First-principles data

HSE06 on r2SCAN geometries predicts that a Zn atom (bonded to 4 O; 3.52 Å from the defect) at an O vacancy (charge 0; the missing O was bonded to 2 Ga and 2 Zn; nearest metals Ga at 1.3 Å, Zn at 1.8 Å, Zn at 2.0 Å, Ga at 2.4 Å and Ga at 3.2 Å) in amorphous In-Ga-Zn oxide (In:Ga:Zn = 1:2:1) (remark: such values missed their lab check; a learned potential made the glass; includes a lasting rearrangement of the glass) has a quadrupole coupling C_Q of ⁶⁷Zn of 12.4 MHz. DFT (r2SCAN) predicts that a Zn atom (bonded to 3 O; to 5 O without the defect; 2.73 Å from the defect) at an O vacancy holding one H (charge -1; as H on metal; the missing O was bonded to 2 In, 1 Ga and 1 Zn; nearest metals In at 1.7 Å, Ga at 2.0 Å, In at 2.4 Å, Zn at 2.7 Å and Zn at 3.4 Å) in amorphous InGaZnO4 of low density (4.75 g/cm³) (remark: not checked against measurements; a learned potential made the glass; it may ionize in a larger cell; metals trap two of the electrons, and in HSE06 such forms are almost never as stable as charge +1; without the cell's charged background, about 0.2 eV higher per unit of positive charge; with the core hole its sign may differ) has an initial-state Zn 1s binding-energy shift (relative to its element's mean in the defect-free film) of 0.78 eV and an initial-state Zn 1s binding-energy shift (relative to the same atom without the defect) of 0.53 eV. HSE06 on r2SCAN geometries predicts that an O atom (bonded to 2 Ga at 1.79 to 1.84 Å) in glassy Ga2O3 (defect-free, quenched sample 6) (remark: such values missed their lab check; a learned potential made the glass) has a quadrupole coupling C_Q of ¹⁷O of -6.13 MHz. r2SCAN on r2SCAN+rVV10 geometries gives a C atom (bonded to H, O and 2 C) of intact adsorbed iPrOH on bare bixbyite In2O3(111) (coverage 0.56 per nm²) a Bader charge of C (ground state) of 0.54 e, a Bader charge of C (with the core hole, counting its charge) of -0.58 e and an adsorbate's gain of Bader electrons with the core hole (which overstates the charge transfer) of 0.14. DFT (r2SCAN) predicts that dissolved Ge in ZrB2 in P6/mmm (rich limits set by the pure elements or spontaneous vacancies, ignoring other compounds) (remark: not checked against measurements; may not be converged with the cell's size; this route is in doubt) has an equilibrium activation energy of diffusion as an interstitial, from its most stable site (Zr-rich) of 11.81 eV and an equilibrium activation energy of diffusion as an interstitial, from its most stable site (B-rich) of 10.21 eV. ωB97M-V/SMD//B3LYP-D4 gives the second transition state in the aqueous oxidation of the Si-P bond of SiH2(OH)-PH2 (a cluster model of phosphorus-doped silicon) by H2O2 with HF (3 further explicit waters, etchant at 1 mol/L, its parts already together, multistep oxidation; at this point: P-O forms, Si-P breaks, O-O breaks and 3 H transfers) a Si-P Wiberg bond order (bond to the leaving group) of 0.69, an intrinsic atomic orbital charge on the central Si of 1.09 e and an intrinsic atomic orbital charge on the leaving P of -0.21 e. rev-vdW-DF2 gives the reaction MoO2Br2* + SiI3* → MoO2Br* + SiBrI3* on Mo/Si-terminated tetragonal MoSi2(110) (remark: this method missed its lab check; a much lower path may exist) an activation barrier from the separately adsorbed reactants of 1.30 eV. r2SCAN ΔSCF predicts that a Ti atom (bonded to 1 H at 1.97 Å and 5 N at 2.02 to 2.17 Å; bonded to the added H; 4.1 Å into the electrode from the electrode's other outer plane) at interstitial H (2.7 Å into the electrode from the electrode's outer plane) in a stack of TiN(001)/m-HfO2(010)/TiN(001) stack with 3.7 extra O atoms per nm² (remark: atoms' shifts narrowly missed their lab check; one small model of the interface) has a core-level Ti 2p3/2 binding energy (from the Fermi level, calibrated to one measured line) of 454.80 eV and a core-level Ti 2p binding-energy shift (relative to the mean line inside the electrode without the defect) of -0.17 eV. DFT-PBEsol gives the band of the antisymmetric deformation of CH3 bonded to Si (6 modes per cell) at the reacting site after the step O-H* + SiMe3(NMe2) → O-SiMe3* + HNMe2 on (10-10) surface of AlN with one OH group bonded to each outermost aluminum and one hydrogen atom to each outermost nitrogen (0.9 nm² cell) (remark: not checked against measurements; the product may have lower forms) an infrared intensity (per cell, field normal to the surface) of 6.8 km/mol. r2SCAN ΔSCF gives a Ga atom (with a share of the trapped electrons; neighbours O at 1.96, 2.01 and 2.03 Å; nearest metal Ga at 3.11 Å; 1.55 Å from the defect) at an O vacancy (charge 0; the missing O was bonded to 1 In and 3 Ga; nearest metals Ga at 1.5 Å, Ga at 2.0 Å, Ga at 2.4 Å, In at 2.5 Å and Ga at 3.2 Å) in a-In–Ga–Zn–O with cation ratio In:Ga:Zn = 1:4:1 (remark: not checked against measurements; a learned potential made the glass) a core-level Ga 2p binding-energy shift (relative to its element's mean in the defect-free film) of -0.78 eV. rev-vdW-DF2 gives the reaction Ir(acac)(CO)2* → Ir(CH3C(O)CC(CH3)O)(CO)2* + H* on Ir(211) precovered with 6.6 CH3 per nm² (1.82 nm² cell, acac: acetylacetonate) (remark: this method missed its lab check on clean surfaces' barriers; the top lies below the separated reactants or products) an activation barrier from the adsorbed reactant of -0.01 eV, an energy of the transition state relative to the gas-phase reactant of -1.49 eV and an energy of the transition state less that on the clean surface, both relative to the gas of 1.83 eV. ωB97M-V//ωB97X-D3(BJ) predicts that the gas-phase dissociative electron attachment e⁻ + YCp2(SH) → YCp(SH) + Cp⁻ (remark: not checked against measurements) has a thermochemical threshold energy at 0 K of 2.95 eV. RPBE predicts that a Si•(Si₂Ge) dangling bond near the SiO2/Si0.5Ge0.5(001) interface with the Si0.5Ge0.5 held to the Si in-plane lattice (0.8 Å into the Si0.5Ge0.5 from interface 2, total charge 0, reaction: Si• + HCl → Si-Cl + H) (remark: one path at one site in one model; a route with other bond changes is lower; the released atom ends up bonded, not free; more than one step, with one saddle converged; not checked against measurements) has a forward barrier of 0.30 eV and a reverse barrier of 1.25 eV. PBEsol on HSE06 geometries predicts that the Zr-O pair (Zr_Si–O_i) in low quartz (silicon dioxide) (charge +1, spin 1/2, about C1 symmetry, nucleus: O with 1 Si at 1.61 Å and 1 Zr at 1.92 Å, 2.63 Å from the atom with the most spin) has an isotropic ¹⁷O hyperfine coupling a of -2.61 MHz, an axial ¹⁷O hyperfine coupling b (A∥ = a + 2b) of -5.56 MHz, a quadrupole coupling eQVzz/h of ¹⁷O of -2.36 MHz and a net spin on the atom (in its Voronoi cell) of 0.033 electrons. r2SCAN+rVV10//rev-vdW-DF2 predicts that Mo(acac)3* → Mo(CH3C(O)CC(CH3)O)(acac)2* + H* on NH-modified Mo(110) (NH coverage 6.8 nm⁻²) (1.75 nm² cell, acac: acetylacetonate) (remark: the same calculation in rev-vdW-DF2 missed its lab check on clean surfaces' barriers) has an activation barrier from the adsorbed reactant of 0.50 eV, an energy of the transition state relative to the gas-phase reactant of -3.77 eV and an energy of the transition state less that on the clean surface, both relative to the gas of 2.64 eV. harmonic transition-state theory on optB88-vdW//rev-vdW-DF2 gives Rh(CH3)(PF3)2(ads) → Rh(PF3)2(ads) + CH3(ads) on Rh(100) (remark: the same calculation in rev-vdW-DF2 missed its lab check on barriers; a bond is so stretched that an adsorbate may be little more than its pieces; the barrier may be far too high, as the path may not begin at the reactant's lowest pose) a log10 of the forward rate constant in s⁻¹ (200 °C) of 9.5, a log10 of the forward rate constant in s⁻¹ (300 °C) of 10.1 and a log10 of the forward rate constant in s⁻¹ (400 °C) of 10.5.